| Crystal | Space group | System | Method | Net spin on the atom (in its Voronoi cell) [electrons] |
|---|---|---|---|---|
| monoclinic hafnium oxide | P2₁/c | niobium-fluorine pair (Nb_Hf–F_O), charge +1, spin 1/2, on the O site with 3 Hf at a mean 2.08 Å, about C1 symmetry, nucleus: F with 2 Hf at 2.13 to 2.25 Å and 1 Nb at 2.22 Å, part of the defect, 2.22 Å from the atom with the most spin | PBEsol on HSE06 geometries | 0.038 |
| 4H-silicon carbide | - | defect pair of vanadium replacing silicon and magnesium replacing silicon, 4H polytype, charge -2, spin 1/2, on the quasi-cubic site of Si and the quasi-cubic site of Si, about C1 symmetry, nucleus: Si with 4 C at 1.86 to 1.89 Å, 3.07 Å from the atom with the most spin, mean of 2 alike | PBEsol on HSE06 geometries | 0.012 |